First-principles data

| Formula | Symmetry | Case | Method | Result |
|---|---|---|---|---|
| Pb₂SeTe | No. 166 | -0.5% biaxial strain in the (0001) plane | r2SCAN meta-GGA | strain energy Es 0.350 meV/atom; half-trace of the in-plane stress tensor (compression negative) -0.346 GPa |
| FeOF (iron oxyfluoride) | No. 31 | -3.6% biaxial strain in the (001) plane | r2SCAN meta-GGA | net spin moment 0.00 Bohr magnetons per atom |